DFT results

Crystal	Space group	Theory	Electronic DOS in a window of about ±0.2 eV centered on the Fermi energy [states/eV per atom]
PdNi3GeSi3	Pm, #6	SCAN	0.249